Computed values

We ran LAK on ZrMoSi (space group Pnma) (r2SCAN structure, axes b < a < c) and found that its product ρλ of resistivity and mean free path (constant mean free path, along a) is 18.7 ×10⁻¹⁶ Ω m², its product ρλ of resistivity and mean free path (constant mean free path, along b) is 29.5 ×10⁻¹⁶ Ω m², its product ρλ of resistivity and mean free path (constant mean free path, along c) is 22.2 ×10⁻¹⁶ Ω m² and its product ρλ of resistivity and mean free path (constant mean free path, from the conductivity's mean over directions) is 22.7 ×10⁻¹⁶ Ω m².

We ran LC-ωPBE-D3(BJ)/SMD//B3LYP-D4 on the aqueous wet-etch step in which two HF together break the Si-O bond of the SiO₂ model Si(OSiH₃)₂(OH)-OSiH₃ (reactants plus 3 explicit H2O, preformed etchant complex conc. 1 M, associative mechanism) (remark: this method missed its lab check) and found that its Gibbs energy of the reactant complex relative to the separated reactants (25 °C) is 30.1 kJ/mol, its Gibbs energy of the first transition state relative to the separated reactants (Si-F forms, 25 °C) is 69.4 kJ/mol, its Gibbs energy of the first intermediate relative to the separated reactants (adduct, 25 °C) is 54.8 kJ/mol, its Gibbs energy of the second intermediate relative to the separated reactants (adduct, 25 °C) is 50.6 kJ/mol and its Gibbs energy of the product complex relative to the separated reactants (25 °C) is 28.4 kJ/mol.